{"compound": "Ge7Sn9", "space_group": "P3m1", "method": "PET-OMat-S (machine-learned potential)", "modulus of rigidity (Hill average) [GPa]": 25.73, "VRH-averaged elastic modulus E [GPa]": 64.04, "C11 [GPa]": 80.08, "C12 [GPa]": 28.41, "C13 [GPa]": 16.76, "C33 [GPa]": 91.74}
{"compound": "potassium lithium phosphide KLi2P", "space_group": "R-3m, rhombohedral", "method": "PET-OMat-S (machine-learned potential)", "modulus of rigidity (Hill average) [GPa]": 14.29, "VRH-averaged elastic modulus E [GPa]": 35.13, "C11 [GPa]": 77.60, "C12 [GPa]": 12.74, "C13 [GPa]": 0.32, "C33 [GPa]": 33.18}